Simulation summary

With r2SCAN+D3(BJ)-ATM, we obtain for monoclinic Ga2S3 [Cc, No. 9] (remark: doubtful: it includes the strain energy of another functional's geometry) a formation energy of -0.9 eV/atom. When Ga2S3 (Cc) is measured, the formation enthalpy is -516.3 kJ/mol (298 K).
With SCAN+rVV10, we obtain for K2AcLaSe4 [P2/m] a formation energy of -2.1 eV/atom.
With hybrid DFT (HSE06), we obtain for Nb3As [Pm-3n, No. 223] a formation energy of -0.5 eV/atom.
Calculations on TiPdNiAl [F-43m, No. 216] with r2SCAN+rVV10 yield a formation energy of -0.7 eV/atom.
Calculations on BaLaTe2 [R-3m, No. 166] with SOGGA yield a formation energy of -1.6 eV/atom.
With PET-MAD-S 1.6 (machine-learned potential), we obtain for LiK2BiBr6 [R3, No. 146] a formation energy of -1.6 eV/atom.
Calculations on RbAgSb2S4 [C2, No. 5] with DFT (r2SCAN) yield a formation energy of -0.5 eV/atom.
Calculations on Ta2V2CN3 [Pm, No. 6] with DFT-LDA (remark: doubtful: it includes the strain energy of another functional's geometry) yield a formation energy of -1.2 eV/atom.